DFT results

With CHGNet 0.3.0 (machine-learned potential), we obtain for TiW2 (Fmmm) a Hill-averaged shear modulus G_H of 43.90 GPa, a Young's modulus E in the Hill approximation of 124.8 GPa, a polycrystalline Poisson's ratio ν (Hill average) of 0.421, a v_L (polycrystal) of 4.772 km/s, a transverse elastic wave velocity in the polycrystal of 1.760 km/s and a θ_D from elastic constants of 234.9 K. Calculations on CuPt-ordered Al0.5Ga0.5As with MACE-MPA-0 (machine-learned potential) yield a Hill-averaged shear modulus G_H of 34.31 GPa, a Young's modulus E in the Hill approximation of 89.23 GPa, a polycrystalline Poisson's ratio ν (Hill average) of 0.300, a Vickers hardness predicted by an empirical model of 5.181 GPa, a v_L (polycrystal) of 5.257 km/s and a transverse elastic wave velocity in the polycrystal of 2.808 km/s.